First-principles data

With r2SCAN meta-GGA, we obtain for a (1 1 0)-oriented surface of InHfRh2 (I4/mmm, #139) an electron work function of 3.95 eV.
Calculations on TbKS2 (R-3m, #166) with PBEsol with Hubbard-I f levels (remark: probably, if the other bands' is wider than in PBEsol) yield a theoretical Eg in the Hubbard-I limit (zero or 4f-level-limited) of 3.5 eV.